First-principles data

Task: estimate the PBE result for BaSrTiSnO6 (Pmmm) (under 2.5 GPa pressure).
Answer: lattice constant a 4.053 Å, lattice constant b 5.700 Å, lattice constant c 5.720 Å, density 6.127 g/cm³, mean distance to the nearest neighbour 2.160 Å and shortest distance from O to its first shell of neighbours 1.966 Å